Computed values

The removal of one surface atom as SiCl4(g) on silicon (111) surface, fully chlorine-terminated with one Cl per top Si atom, after adsorbing 1.7 Cl per nm² (1.15 nm² slab cell) was studied in RPBE//r²SCAN+rVV10 (remark: not checked against measurements; a rebuilt layer, which a real surface needn't reach; an upper bound), where its removal energy at the easiest site found, with any ligands taken from the surface equals -0.61 eV.